SG4 gives rhombohedral Mn3V4 [R-3m] a density of states within about 0.2 eV of the Fermi level of 0.608 states/eV per atom.

optPBE-vdW predicts that monoclinic Ag2CoSn4 [C2/m] has a density of states within about 0.2 eV of the Fermi level of 0.421 states/eV per atom.